GGA-PBEsol run on CuPt-ordered InGaAs2 (R3m), -2% biaxial strain in the (0001) plane finished: relative change in the (0001) interplanar spacing = 1.115 %
GGA-PBE run on TiMoN2 (P-6m2), +1.6% biaxial strain in the (0001) plane finished: relative change in the (0001) interplanar spacing = -0.575 %
GGA-PBEsol run on In3P2Sb (#156), (0001) biaxial strain, ε = -2% finished: relative change in the (0001) interplanar spacing = 1.249 %
r2SCAN+D3(BJ) run on RuBr3 (#193), (0001) biaxial strain, ε = +2.4% finished: relative change in the (0001) interplanar spacing = -0.393 %
PBE+D3(BJ) run on W2Mo2S5Se3 (#156), (0001) biaxial strain, ε = +1.5% finished: relative change in the (0001) interplanar spacing = -0.512 %
GGA-PBEsol run on Na3LiS4 (P3m1), -2% biaxial strain in the (0001) plane finished: relative change in the (0001) interplanar spacing = 0.838 %
GGA-PBEsol run on In2AlGaO6 (#146), (0001) biaxial strain, ε = +1% finished: relative change in the (0001) interplanar spacing = -0.798 %
GGA-PBE run on Hf2Ti3N5 (R-3m), +2% biaxial strain in the (0001) plane finished: relative change in the (0001) interplanar spacing = -1.500 %
GGA-PBE run on MgSiN2 (#156), (0001) biaxial strain, ε = +1% finished: relative change in the (0001) interplanar spacing = -0.414 %
GGA-PBE run on Ga5AlN4P2 (#156), (0001) biaxial strain, ε = -1.5% finished: relative change in the (0001) interplanar spacing = 0.794 %
GGA-PBE run on PtCuAl3 (#156), (0001) biaxial strain, ε = +2% finished: relative change in the (0001) interplanar spacing = -0.780 %
PBE+D3(BJ) run on InGa5Al2Se8 (P3m1), -1.5% biaxial strain in the (0001) plane finished: relative change in the (0001) interplanar spacing = 0.878 %